DFT results

## a-SiO₂ with 4.1 OH/nm², etch step (*O)2Si(OH)2 + HF(g) + HF(g) → (*O)2SiF(OH) + HF(g) + H2O(g) (HF replacing OH, with a second HF as the proton's relay), at a site where one Si atom starts bonded to O at 1.60, O at 1.63, O at 1.64, O at 1.64 Å, 1.45 nm² cell
ωB97M-V//r2SCAN+rVV10 results
remark: not checked against measurements; one patch of a glass that a learned potential made; one site of one small amorphous model; the surface is metastable, as it has a lower form
ΔEco-ads of the two molecules prior to reaction (negative means binding): -1.13 eV
reaction energy from the separated reactants to the separated products: -0.21 eV
reaction energy from the separated reactants to the separated products, at the best site found: -0.29 eV
final-state energy before desorption, relative to the separated reactants: -1.03 eV
combined desorption energy of the two gas-phase products: 0.82 eV

## Ge(100) 2×1 with each dimer SH-capped on one atom and H-capped on the other, the SH-capped atoms all on the same side of the row, etch step (*Ge)2(*GeH)Ge(SH) + H2O(g) + H2O(g) → (*Ge)2Ge(OH)(SH) + *GeH2 + H2O(g) (H2O breaking the Ge-Ge dimer bond, with a second H2O as the proton's relay), at a site where one Ge atom starts bonded to S at 2.26, Ge at 2.45, Ge at 2.46, Ge at 2.50 Å, 1.28 nm² cell
r2SCAN+rVV10 results
remark: not checked against measurements
ΔEco-ads of the two molecules prior to reaction (negative means binding): -1.07 eV
reaction energy from the separated reactants to the separated products: -0.06 eV
final-state energy before desorption, relative to the separated reactants: -0.45 eV
E_des of the gaseous product: 0.39 eV